Calculated properties

Task: estimate the MS2 result for an ultrathin sheet of Mo1 S2 (bilayer, one layer rotated by 180°, S directly above S).
Answer: ionisation energy 5.9 eV

Q: What does HSE06 give for an ultrathin sheet of Mo1 Te2 (parallel bilayer, Te-on-Te stacking)?
A: The ionisation energy is 5.2 eV.

Task: estimate the HSE06@PBE result for a sheet of Sb2SeTe2 (remark: doubtful).
Answer: ionisation energy 5.0 eV

Q: What does LDA give for a sheet of BiSbTe3 (two layers, turned 180°, Te over a deeper Te)?
A: The ionisation energy is 5.1 eV.

Q: What does r2SCAN+D3(BJ)+SOC give for a sheet of WSSe (two layers, turned 180°, S over a hollow) (remark: doubtful)?
A: The ionisation energy is 4.4 eV.

Task: estimate the HSE06@PBE result for an ultrathin sheet of S1 Se1 Zr1.
Answer: ionisation energy 6.3 eV

Task: estimate the WC result for an ultrathin sheet of Se2 Ti1.
Answer: ionisation energy 6.1 eV

Q: What does HSE06@PBE give for an ultrathin sheet of As1 Cd2 I1?
A: The ionisation energy is 4.6 eV.

Task: estimate the r2SCAN+D3(BJ) result for a sheet of GaSe (two layers, turned 180°, Se over Ga).
Answer: ionisation energy 5.8 eV

Task: estimate the LDA result for an ultrathin sheet of Hf1 S1 Se1 (remark: doubtful).
Answer: ionisation energy 5.8 eV

Task: estimate the LDA result for an ultrathin sheet of Ga1 S1 (bilayer, 180° twist, S above a hollow site).
Answer: ionisation energy 6.1 eV

Q: What does LDA give for a sheet of SiSSe (remark: doubtful)?
A: The ionisation energy is 6.0 eV.